Simulation summary

Compound	Symmetry	Case	Method	Ir isomer shift δ (vs. Ir metal) [mm/s]
Mg3Ir2Ga9	#71	Mössbauer signal from 193Ir nuclei	r2SCAN	-0.62
Sc3IrGa3Si2	P-62m	193Ir Mössbauer spectrum	r2SCAN	0.45
ZrNiIr2	#123	Mössbauer signal from 193Ir nuclei	r2SCAN	0.88
SrIrO3	#15	Mössbauer signal from 193Ir nuclei	r2SCAN	-0.80